Simulation summary

Within r2SCAN, BaNi4Sr (Immm, #71) is found to have a volumetric mass density of 6.152 g cm⁻³, an average distance from each atom to its closest neighbor of 2.598 angstrom, an a-axis lattice constant of 3.973 angstrom, a b-axis lattice constant of 6.889 angstrom, a c of 9.068 angstrom and an average nearest-neighbor distance at the 3-coordinate Ni site of 2.296 angstrom. O9Pb3SnZr2 (P3m1, #156) was studied in PBEsol (remark: without LO-TO splitting), where its highest phonon wavenumber at q = 0 (without LO–TO splitting) equals 780 cm^-1. Within MGGAC, BeSe5Zn4 (I-4, #82) is found to have a CBM effective mass of 0.20 mₑ. scandium disilicide (Cmcm, #63) was studied in r2SCAN (remark: without LO-TO splitting), where its highest phonon wavenumber at q = 0 (without LO–TO splitting) equals 454 cm^-1.